- monoclinic HfO2 [P21/c], Mg on Hf's site next to Ta on Hf's site, charge 0, spin 1/2, about C1 symmetry, nucleus: Ta with 7 O at 1.88 to 2.27 Å, part of the defect, 3.72 Å from the atom with the most spin: r2SCAN on HSE06 geometries (remark: transition-metal guests' couplings missed their lab check; this charge is never the stable one; the isotropic part lacks core polarization; in a test radical the isotropic part was over 25% off the all-electron value) tantalum-181 axial hyperfine constant (A∥ − a)/2 -0.13 MHz
- monoclinic ZrO2 [P21/c], Ta on Zr's site, charge 0, spin 1/2, about C1 symmetry, nucleus: Ta with 7 O at 2.01 to 2.23 Å, part of the defect and with the most spin: r2SCAN on HSE06 geometries (remark: transition-metal guests' couplings missed their lab check; the orbital term is left out, and may be large; the isotropic part lacks core polarization; in a test radical the isotropic part was over 25% off the all-electron value) tantalum-181 axial hyperfine constant (A∥ − a)/2 61.9 MHz